Al1 Cu1 Y2 [P4/mmm, #123]; r2SCAN; calculated band gap 0.00 eV
Fe1 Ir1 Rh6 [Fm-3m, #225]; r2SCAN; magnitude of the spin contribution to the iron magnetic moment in the presence of SOC 3.47 μ_B
C7H4OBr2 [P21/m, #11]; r2SCAN + spin-orbit coupling; spin splitting of the valence band 0.00 meV; k-linear spin-splitting coefficient of the valence band 0.00 eV Å; spin splitting of the conduction band 0.00 meV; conduction band spin splitting parameter α_c 0.00 eV Å
KPbCrF6 [P-31c]; r2SCAN+U; electron DOS mass m_de 2.3 m0; effective DOS N_c (T = 300 K) 8.8e+19 cm⁻³; energy offset of the next same-spin conduction band 0.15 eV; spin splitting between the conduction band edges 0.13 eV; hole effective mass 5.3 m0; valence-band density-of-states effective mass 4.1 m0
B2 Fe5 Mn1 Nb2 [P4/mbm, #127]; r2SCAN; principal EFG component V_zz at the Nb site 3.58 ×10²¹ V/m²; electric field gradient asymmetry η at the niobium nucleus 0.77; absolute value of the nuclear quadrupole coupling constant of niobium 27.7 MHz; highest-frequency Nb NQR line 4.38 MHz; principal EFG component V_zz at the Mn site -1.05 ×10²¹ V/m²; electric field gradient asymmetry η at the manganese nucleus 0.80
C12H14O2S [P-1, #2]; r2SCAN+rVV10; effective mass m_n* for electrons 2° away from [110] 3.1 m0; effective mass m_n* for electrons 7° away from [1−10] 4.9 m0; m_e* (⊥ ab) 24 m0
Au8 Cu2 Ni1 [C2/m, #12]; r2SCAN; atomic volume 15.9 A^3/atom
S1 Si2 Te3 Y6 [C2/m, #12]; r2SCAN+rVV10; ε′(633 nm) 4.9; ε_2 at 633 nm 10
Au8 Zn1 [Immm, #71]; r2SCAN; ΔE_f -0.06 eV per atom
Na5Eu4Si4O16F [I-4]; r2SCAN; Pugh's ductility index (B/G) 2.25; v_l 5.81 km s⁻¹; S-wave velocity V_S 3.07 km s⁻¹; average speed of sound 3.43 km s⁻¹; θ_D 440 K; theoretical minimum κ_L 1.2 W/(m·K)
Fe1 Hf1 Sb1 Tc1 [F-43m, #216]; HSE06; calculated smallest valence-to-conduction band separation at the same k-point 1.21 eV; calculated fundamental gap including spin–orbit effects 1.21 eV; calculated SOC-corrected minimum direct gap 1.21 eV
YFe2B6 [Immm]; r2SCAN; C44 195 GPa; C55 174 GPa; C66 183 GPa
Ca1 O4 Y2 [Fd-3m, #227]; GW (G0W0 from r2SCAN); calculated band gap 6.47 eV
Ba1 F6 Na1 V1 [P312, #149]; r2SCAN+U; site-projected magnetic moment of V 1.55 μ_B
Br9 Cd2 Cs3 Sr1 [P-3m1, #164]; r2SCAN+rVV10; principal EFG component V_zz at the Sr site -0.58 ×10²¹ V/m²; electric field gradient asymmetry η at the strontium nucleus 0.00; absolute value of the nuclear quadrupole coupling constant of strontium 4.30 MHz; highest-frequency Sr NQR line 0.717 MHz; principal EFG component V_zz at the Cd site 0.196 ×10²¹ V/m²; electric field gradient asymmetry η at the cadmium nucleus 0.00
C7H8AgN5O3 [P-1, #2]; r2SCAN+rVV10; average Bader volume of Ag 19.4 Å³; average Bader volume of C 8.5 Å³; average Bader volume of O 14.8 Å³; average Bader volume of N 11.1 Å³; average Bader volume of H 5.5 Å³
Fe1 Ni3 Pd1 [P-1, #2]; r2SCAN; principal EFG component V_zz at the Fe site -1.16 ×10²¹ V/m²; electric field gradient asymmetry η at the iron nucleus 0.61
Ca1 Ir1 Si2 Zn1 [I-4m2, #119]; r2SCAN; ε′(633 nm) -1.6; ε_2 at 633 nm 9.7
C2 Si1 Ti4 [Cmcm, #63]; r2SCAN; CIE 1976 lightness 74; colour parameter a* -1; yellowness (b*) -2; chroma (C*_ab) 2
HfZr2Rh2PdAl3 [Amm2]; r2SCAN; number of electrons in occupied 5d states per Hf atom 2.9; occupied Hf 5d band centre relative to E_F -2.62 eV; number of electrons in occupied 4d states per Zr atom 2.9; occupied Zr 4d band centre relative to E_F -2.45 eV; number of electrons in occupied 4d states per Rh atom 8.3; occupied Rh 4d band centre relative to E_F -3.10 eV
Cu1 Pd14 Si1 [Amm2, #38]; r2SCAN; number of electrons in occupied 4d states per Pd atom 9.3; occupied Pd 4d band centre relative to E_F -2.57 eV; number of electrons in occupied 3d states per Cu atom 9.8; occupied Cu 3d band centre relative to E_F -2.10 eV; number of electrons in occupied 3p states per Si atom 2.5; occupied Si 3p band centre relative to E_F -4.63 eV
Cd3 O6 Te1 [R-3, #148]; r2SCAN + spin-orbit coupling; r2SCAN gap with SOC 1.39 eV
Mn3RhAl4 [P2/m]; r2SCAN; ΔE_f -0.49 eV per atom
O6 Pt1 Sn1 Sr2 [P21/c, #14]; r2SCAN; C44 75.2 GPa; C55 68.8 GPa; C66 79.3 GPa; C15 -6.3 GPa; C25 -6.4 GPa; C35 12.0 GPa
Ge2 Ir1 La5 N1 [Cmc21, #36]; r2SCAN; N(E_F) 0.58 per eV per atom
C36 Laves phase TiCo2; r2SCAN; number of electrons in occupied 3d states per Ti atom 2.9; occupied Ti 3d band centre relative to E_F -2.20 eV; number of electrons in occupied 3d states per Co atom 7.8; occupied Co 3d band centre relative to E_F -2.86 eV
Ga5 O12 Sc3 [Ia-3d, #230]; HSE06; calculated smallest valence-to-conduction band separation at the same k-point 5.45 eV; calculated fundamental gap including spin–orbit effects 5.45 eV
Ge2 Ir3 [Cmcm, #63]; r2SCAN; σ_abs/V for a small spherical nanoparticle in water at λ = 400–700 nm 11 μm²/μm³; σ_abs/V for a small spherical nanoparticle in water at λ = 700–1350 nm 4.2 μm²/μm³
Ir5 Ru4 [I4/mmm, #139]; r2SCAN; number of electrons in occupied 4d states per Ru atom 7.1; occupied Ru 4d band centre relative to E_F -3.30 eV; number of electrons in occupied 5d states per Ir atom 7.8; occupied Ir 5d band centre relative to E_F -3.83 eV
Co1 Cu3 Pd6 [P21/m, #11]; r2SCAN; N(E_F) 0.46 per eV per atom
Mo8 V3 [C2/m, #12]; r2SCAN; σ_abs/V for a small spherical nanoparticle in water at λ = 400–700 nm 9.9 μm²/μm³; σ_abs/V for a small spherical nanoparticle in water at λ = 700–1350 nm 3.7 μm²/μm³
Cs2 Pb2 S2 Se1 [C2/m, #12]; r2SCAN+rVV10; mean Bader effective charge Q_B of Cs 0.79 e; mean Bader effective charge Q_B of Pb 0.79 e; mean Bader effective charge Q_B of Se -1.01 e; mean Bader effective charge Q_B of S -1.07 e